DFT results

MACE-MPA-0 (machine-learned potential) run on Ca3Zn2Ga (P-3m1) (remark: without LO-TO splitting) finished: highest zone-center phonon frequency = 169 cm-1
LDA run on Ga2AlAs3 (I-4m2), +2.4% biaxial strain in the (001) plane (remark: without LO-TO splitting) finished: highest zone-center phonon frequency = 367 cm-1
PET-MAD-S 1.6 (machine-learned potential) run on Ta5Sn3 (I4/mcm) (remark: without LO-TO splitting) finished: highest zone-center phonon frequency = 299 cm-1
PET-OMat-S (machine-learned potential) run on Co3Al3Si (R-3m) (remark: without LO-TO splitting) finished: highest zone-center phonon frequency = 432 cm-1